Compound, Space group, System, expt., Theory, WF [eV]
WC-type NbN, P-6m2, "(11-20) surface, 5.9 Å film", NbN (phase not stated): work function 3.92 eV, DFT-PBE, 3.99